Bi$_2$Sb$_2$S$_3$Te$_2$Se, 2D sheet by DFT-PBEsol (remark: doubtful) -> CBM depth below vacuum 4.38 eV